First-principles data

Formula; Symmetry; Theory; Result
Mn6RuRh; P4/mmm; r2SCAN; formation enthalpy -0.24 eV/atom
Cr4RhPd; F-43m; r2SCAN; "rigidity modulus 65.8 GPa; modulus of elasticity in tension 166 GPa; ν 0.27; theoretical density 8.48 g/cc; bulk modulus of elasticity 118 GPa; universal anisotropy 0.02"